protonolysis reaction TaH(CH3)2Cl2(g) + H2(g) → TaH2(CH3)Cl2(g) + CH4(g) / transition-state theory with Eckart tunneling on ωB97M-V//ωB97X-D3(BJ) (remark: this method missed its lab check on rates) / log10(k∞/k_coll) at 100 °C: -17.0 / log10(k∞/k_coll) at 200 °C: -14.2 / log10(k∞/k_coll) at 300 °C: -12.4 / log10(k∞/k_coll) at 400 °C: -11.2
protonolysis reaction GeH4(g) + CH3SH(g) → GeH3SCH3(g) + H2(g) / transition-state theory with Eckart tunneling on ωB97M-V//ωB97X-D3(BJ) (remark: this method missed its lab check on rates) / log10(k∞/k_coll) at 100 °C: -33.1 / log10(k∞/k_coll) at 200 °C: -27.1 / log10(k∞/k_coll) at 300 °C: -23.1 / log10(k∞/k_coll) at 400 °C: -20.1
gas-phase protolysis Ni(CH2CHCH2)Cp + HN(CH3)2 → Ni(N(CH3)2)Cp + CH3CHCH2 / transition-state theory with Eckart tunneling on ωB97M-V//ωB97X-D3(BJ) (remark: this method missed its lab check on rates; needs a change of spin, so may be far slower) / log10 of the per-collision reaction probability at 100 °C for the triplet pathway in the high-pressure limit: -16.0 / log10 of the per-collision reaction probability at 200 °C for the triplet pathway in the high-pressure limit: -13.6 / log10 of the per-collision reaction probability at 300 °C for the triplet pathway in the high-pressure limit: -12.0 / log10 of the per-collision reaction probability at 400 °C for the triplet pathway in the high-pressure limit: -10.8
gas-phase protolysis Cu(dmap)2 + CH3OH → Cu(CH3O)(dmap) + Hdmap, Hdmap: 1-dimethylamino-2-propanol, dmap: 1-dimethylamino-2-propoxide / transition-state theory with Eckart tunneling on ωB97M-V//ωB97X-D3(BJ) (remark: this method missed its lab check on rates; in ωB97M-V at 300 °C it's limited by the products' separation, so only an upper bound; overstated, as the saddle lies below the reactants) / log10(k∞/k_coll) at 100 °C: -10.3 / log10(k∞/k_coll) at 200 °C: -7.6 / log10(k∞/k_coll) at 300 °C: -6.0 / log10(k∞/k_coll) at 400 °C: -5.5